Calculated properties

- clean Cu(111), surface Cu atom (bonded to 9 Cu, and to N of the adsorbate; 0.3 Å above the adsorbate-free surface's top heavy atom; one of 3 alike) beside intact adsorbed HfCp(NMe2)3, adsorbed at an areal density of 0.67/nm²: PBEsol ΔSCF on r²SCAN+rVV10 geometries (remark: its lab check passed, but had no case like this) core-level Cu 2p3/2 binding energy (from the Fermi level, calibrated to one measured line) 932.57 eV, core-level Cu 2p3/2 binding-energy shift (relative to the substrate's own line) -0.24 eV